Formula  Symmetry  Method  Remark  E$_{mix}$ (ref. Ti$_4$MoNi and Nb$_4$MoNi, both P4/mmm) [meV/atom]
tetragonal NiMoNb$_3$Ti  I4/mmm, #139  r2SCAN+rVV10  doubtful: the cell and its end members may not have kept one structure  -50.41